## PbSn3Pt12 (space group Im-3m)
vdW-DF2 results
E_f: -0.20 eV per atom

## VNbY2O8 (space group I-4m2)
LAK results
remark: doubtful: it includes the strain energy of another functional's geometry
E_f: -3.34 eV per atom